Computed values

crystal; space group; case; functional; result
lead metastannate (PbSnO3); Pm-3m; keeping the PbTiO3 lattice; DFT-PBE; lowest optical phonon frequency at Γ (imaginary shown as negative) -88.32 cm-1
Na2TaNbO6; P4/m; -; HSE06@PBE; calculated bandgap 3.77 eV